Computed values

compound	symmetry	system	lab value	method	calculated E_gap [eV]
CuO2Zn	P-4m2	-	-	PBEsol+D3(BJ)	0.00
B4 magnesium oxide	-	+1% biaxial strain in the (11-20) plane	unstrained MgO (rocksalt, Fm-3m): band gap 7.77 eV (300 K)	PBE0@PBE	5.78
β-germanium nitride	-	-	-	r2SCAN	2.61
Pb7S4Se4Sn	Cmmm	-1.5% biaxial strain in the (100) plane	-	PBE0	0.00
beta-Si3N4	P63/m	started as P63/m	Si3N4 (amorphous): band gap 5.0 eV (stoichiometric)	r2SCAN	5.00
AlN3Sc2	P-3m1	-	-	B3LYP	1.96
ordered AlSe0.75S0.25	P3m1	+1.6% biaxial strain in the (0001) plane	-	LAK	1.75
MnP-type palladium monosilicide	Pnma	-	band gap 0 eV (B31, a metal, no gap)	rev-vdW-DF2	0.00
CrN5W4	I4/m	at 3 GPa	-	PBE	0.00
NiP4Pb3	I-42m	-	-	r²SCAN+rVV10	0.00
Al2As2InP	Imm2	-	-	HSE06@PBE	2.00
Li2O (lithium oxide)	Fm-3m	+2% biaxial strain in the (111) plane	unstrained Li2O (Fm-3m): band gap 8.0 eV (single crystal)	GW (G₀W₀@PBE)	7.19
K2Na2H4SeS3	Cm	+4.5% shear strain between [100] and [010]	-	HSE03	3.71
SnMoSe4	P-6m2	+0.75% biaxial strain in the (0001) plane	-	LDA (VWN)	0.00
CaIrO3-type gallium oxide	-	-	Ga2O3 (C2/m): band gap 4.87 eV (single crystal)	revPBE	1.64
ordered GeSe0.375Te0.625	Cm	-	-	HSE06@PBE	0.53